Calculated properties

Crystal & Symmetry & System & Theory & Electron affinity (EA) [eV] \\
\hline
Ge$_7$Si$_{25}$(001) surface & P1 & Ge$_3$Si-terminated, with GeSi$_3$ beneath, from the bulk band edges & r²SCAN & 4.2 \\
RbBaPS$_4$(011) surface & Pnma & Rb-terminated, with S beneath, from the bulk band edges & HSE & 1.8 \\